Computed values

[PBEsol+DMFT] famatinite Cu3SbS4, manganese atom occupying an antimony lattice site (Mn_Sb), on 1 of 4 sublattice sites: largest persistent d-electron local moment in the paramagnet = 3.942 μB, instantaneous d-shell moment (maximum over sites) = 4.076 μB
[PBEsol+U] spinel nickel germanate: largest atomic spin magnetic moment = 1.792 μB [experiment: ordered moment = 2.2 μB (cubic, for Ni, 4.2 K)]
[PBEsol+DMFT] monoclinic CuAg3Au4O8 (copper silver gold oxide) [No. 6]: largest persistent d-electron local moment in the paramagnet = 0.007 μB, instantaneous d-shell moment (maximum over sites) = 0.300 μB, quasiparticle mass enhancement = 1.000
[HISS] hexagonal TiNb2C (titanium niobium carbide) [No. 194], (10-10) facet, film thickness 8.0 Å: electron work function = 3.15 eV
[DFT-LDA] hexagonal ordered Ti2CS0.5Se0.5 [No. 187]: electronic density of states near the Fermi level (within about 0.2 eV) = 0.286 states/eV per atom
[HSE03] Mg2PbS3 (magnesium lead sulfide), film with its surfaces parallel to the (11-20) planes, film thickness ~8 Å, plane indexed on the ordered lattice: ionization potential (IP) = 5.13 eV
[r2SCAN meta-GGA] CsCl-type NpAs [Pm-3m]: net magnetization = 1.96 Bohr magnetons per atom
[r2SCAN meta-GGA] RbLi2BiCl6 [R-3], (11-20) surface, 9.9 Å film: ionization potential (IP) = 7.29 eV
[HSE06 hybrid DFT] CaYAuSn [F-43m], (110) surface, 12.9 Å film: calculated Eg = 0.00 eV
[r2SCAN meta-GGA] triclinic HfZr2Pd4As4 (hafnium zirconium palladium arsenide) [No. 1]: electronic density of states near the Fermi level (within about 0.4 eV) = 0.205 states/eV per atom
[r2SCAN meta-GGA] orthorhombic ordered RbAuSe0.5Te0.5 [No. 38]: effective mass of electrons = 0.50 mₑ
[r2SCAN+SOC] monoclinic In3Ga3AsSb5 [No. 8], neutral gallium vacancy (V_Ga) (next to 2 As and 2 Sb), 36-site supercell: electronic density of states near the Fermi level (within about 0.4 eV) = 0.278 states/eV per atom
[TM] cubic Mn-Rh-Ni-Al compound MnRhNiAl [No. 216], (110) facet, film thickness 8.3 Å: net magnetization = 1.08 Bohr magnetons per atom
[HSE06 hybrid DFT] monoclinic NaAuCo2O4 (sodium gold cobalt oxide) [No. 12] (remark: doubtful: the cell and its end members may not have kept one structure): energy relative to the composition-weighted average of AuCoO2 and NaCoO2 in their P63/mmc forms = 84.98 meV/atom
[r2SCAN meta-GGA] CaV4O10 [Pm], Hf substituting for V (site 2 of 4), 1 in 8 (remark: doubtful): energy of substitution = -1.95 eV
[r2SCAN+rVV10] orthorhombic YBiO2Se [No. 63]: effective mass of electrons = 0.57 mₑ